{"formula": "monoclinic Ba1 Cs2 S4 Th1", "sg": "P2/m, No. 10", "case": "neutral Va_Cs (site 1 of 2), 32 atoms per supercell", "xc": "r2SCAN", "average outward breathing displacement of the defect's nearest neighbours [Å]": 0.059, "largest displacement magnitude among host-lattice atoms [Å]": 0.185}
{"formula": "Nb2AlC MAX phase", "sg": "P63/mmc, No. 194", "case": "Br_C, site fraction 1/8", "xc": "PET-MAD-S 1.6 (machine-learned potential)", "substitution energy [eV]": 5.73}
{"formula": "SrHfB2C2", "sg": "P-3m1", "case": "neutral C vacancy, 24-atom cell", "xc": "LAK", "electronic DOS in a window of about ±0.4 eV centered on the Fermi energy [states/eV per atom]": 0.260}
{"formula": "triclinic H8CdC4N6S4", "sg": "P-1, No. 2", "case": "neutral S_C (2-fold site), 46-atom cell, chemical potentials of the pure elements", "xc": "rev-vdW-DF2", "E_form [eV]": 0.91}